Formula; Symmetry; System; Theory; Calculated bandgap [eV]
CuRh5Ni4; P4/mmm, no. 123; on the lattice of Ni4Pt5Cu; r2SCAN meta-GGA; 0.00
AlLi2H5; P4/mmm, no. 123; -; HSE06 hybrid DFT; 2.41
In4LiCo2Ti4; P2/m, no. 10; -; r2SCAN meta-GGA; 0.00
Co6RhNi; Pmm2; -; DFT (PBEsol); 0.00
beta-NaC2N3; -; -; DFT (PBEsol); 4.66
Ta5VPt2; P-4m2; spins alternating (100) planes; TM; 0.00
PdTe5; C2/m, no. 12; -1% biaxial strain in the (001) plane; HSE06 hybrid DFT; 0.00
I2Br; C2, no. 5; +1% uniaxial strain along [100], other dimensions held; PBEsol+D3(BJ); 1.10